DFT results

OH-terminated amorphous SiO2 (4.1 OH nm⁻²), C atom (in a molecule with no bond to the surface; bonded to 2 F and C; one of 2 alike) of intact adsorbed hexafluorobutadiene, areal coverage of 0.69 per square nanometer
functional: r2SCAN ΔSCF on r2SCAN+rVV10 geometries
remark: its lab check passed, but had no case like this; one small patch, and a learned potential made the glass; the surface is metastable, as it has a lower form
C 1s binding energy (referenced to the vacuum level of the adsorbate-free surface, calibrated to one measured line): 295.46 eV